Compound & Case & Theory & Remark & Result \\
\hline
silicon (100)-(2×1) surface with one NH2 group and one hydrogen atom per dimer and the groups lined up on one side of the row & band of the bend of NH bonded to two Si (the higher in wavenumber of 2 such; one mode per cell) at the reacting site after the step N-H* + SiMe3(NMe2) → N-SiMe3* + HNMe2, 1.2 nm² cell & r2SCAN+rVV10 & not checked against measurements; this method's intensities are noisy on Si and Ge, and weak ones by twofold or more; the product may have lower forms & out-of-plane IR intensity per cell 38 km/mol \\
OH-terminated amorphous SiO2 (4.1 OH nm⁻²) & band of the rock of CH3 bonded to N (the lower in wavenumber of 2 such; 3 modes per cell) at the reacting site after the step O-H* + SiMe3(NMe2) → O-SiMe2(NMe2)* + CH4, 1.5 nm² cell & PBEsol & not checked against measurements; one small patch, and a learned potential made the glass; the product may have lower forms; rough, from few k-points & IR intensity per cell summed over both in-plane directions 170 km/mol \\
(0001) surface of β-Si3N4 bearing 6.0 NH2 and 6.0 NH per square nanometer & band of the rock of NH2 bonded to Si (one mode per cell) at the reacting site after the step N-H* + SiMe2(NMe2)2 → N-SiMe(NMe2)2* + CH4, 1.5 nm² cell & PBEsol & not checked against measurements; the product may have lower forms & out-of-plane IR intensity per cell 41 km/mol \\